Simulation summary

Ga on the Zn site (site 2 of 3) in Ba₂Zn₄In₃Sn in #21 (sublattice concentration 1/12) was studied in optB88-vdW, where its density of states within about 0.4 eV of the Fermi level equals 0.394 states/eV per atom. Zn on the Ag site in AgInSe₂ (silver indium selenide) in #166 (sublattice concentration 1/7) was studied in DFT-r2SCAN, where its density of states within about 0.4 eV of the Fermi level equals 0.171 states/eV per atom. Hf substituting for Mn in Heusler Co2MnGa in Fm-3m (12.5% Hf) was studied in DFT (LDA), where its density of states within about 0.4 eV of the Fermi level equals 0.707 states/eV per atom, its spin polarisation near the Fermi level equals 54.10 %, its net spin moment of the cell equals 29.45 μB and its largest spin moment on one atom equals 2.674 μB. Within DFT-r2SCAN, Mn on the Ti site (site 2 of 2) in Ti₂Ir₃Rh₃ in #187 (sublattice concentration 1/6) is found to have a density of states within about 0.4 eV of the Fermi level of 0.762 states/eV per atom, a spin polarisation near the Fermi level of 2.80 %, a net spin moment of the cell of 3.185 μB and a largest spin moment on one atom of 3.693 μB. Sc₃Pd₂Cu in #123 was studied in TM, where its density of states within about 0.4 eV of the Fermi level equals 0.711 states/eV per atom. Within optPBE-vdW, ScNi₄Ga in #65 is found to have a density of states within about 0.4 eV of the Fermi level of 0.682 states/eV per atom. A neutral Ge vacancy in YIrGe in Pnma (24-atom cell) was studied in BEEF-vdW, where its density of states within about 0.4 eV of the Fermi level equals 0.526 states/eV per atom. When SrFeO3 (Pm-3m) is measured, the ordered moment is 2.7 μB (cubic perovskite, for Fe, spiral order, near-stoichiometric oxygen). perovskite strontium ferrate(IV) was studied in r2SCAN+rVV10, where its density of states within about 0.4 eV of the Fermi level equals 0.165 states/eV per atom, its spin polarisation near the Fermi level equals 11.14 % and its largest spin moment on one atom equals 3.290 μB. Within TASK, Nb on the Ti site in TiMnTe₄ in #164 (sublattice concentration 1/4) is found to have a density of states within about 0.4 eV of the Fermi level of 0.419 states/eV per atom, a spin polarisation near the Fermi level of 61.83 % and a largest spin moment on one atom of 3.882 μB. Neutral antisite Ta on the Nb sublattice in TaNb₂Rh₃ in #123 (24-atom host supercell) was studied in DFT-r2SCAN, where its density of states within about 0.4 eV of the Fermi level equals 0.773 states/eV per atom. Sb on the Bi site (9-fold site) in Sr₅Bi₃O in #69 (sublattice concentration 1/12) was studied in DFT-r2SCAN, where its density of states within about 0.4 eV of the Fermi level equals 0.178 states/eV per atom. Ba₂SrFe₃O₉ in #164 was studied in r2SCAN+rVV10, where its density of states within about 0.4 eV of the Fermi level equals 0.158 states/eV per atom, its spin polarisation near the Fermi level equals 31.20 % and its largest spin moment on one atom equals 3.404 μB. Within DFT-PBEsol, a neutral Zn vacancy in Ca6ZnAl in C2/m (32-atom cell) is found to have a density of states within about 0.4 eV of the Fermi level of 0.931 states/eV per atom. Within TASK, CoCu₆Al in #166 is found to have a density of states within about 0.4 eV of the Fermi level of 0.364 states/eV per atom, a spin polarisation near the Fermi level of -26.78 % and a largest spin moment on one atom of 2.009 μB. Within SCAN+rVV10, Sr substituting for Y in YScGa in P4/nmm (1 in 8) is found to have a density of states within about 0.4 eV of the Fermi level of 1.096 states/eV per atom. Within r2SCAN+D4, neutral interstitial Ca in Ca₂BN in #12 (24-atom host supercell) is found to have a density of states within about 0.4 eV of the Fermi level of 0.337 states/eV per atom.